Calculated properties

ZrLi₂S₃ [C2/c], start: r²SCAN
functional: GW (G0W0 from r²SCAN)
calculated energy gap: 2.39 eV

Ba4Mg3(CO3)6(C2O4) [P-1]
functional: PBE0
calculated energy gap: 5.60 eV